Simulation summary

SevenNet-0+D3(BJ) (machine-learned potential) predicts that Cd2Hg2SeTeS2 (No. 8) has a mixing energy relative to Cd2Hg2SeTe3 and Cd2Hg2SeS3 in the P3m1 structure of -0.013 meV per atom. DFT-PBEsol predicts that Cd2Hg2SeTe2S (No. 8) has a mixing energy relative to Cd2Hg2SeTe3 and Cd2Hg2SeS3 in the P3m1 structure of 6.534 meV per atom.